Simulation summary

## V12Al3C8 in P63/mcm, neutral point defect Vac_C, C-rich
r2SCAN meta-GGA results
E_f: 1.74 eV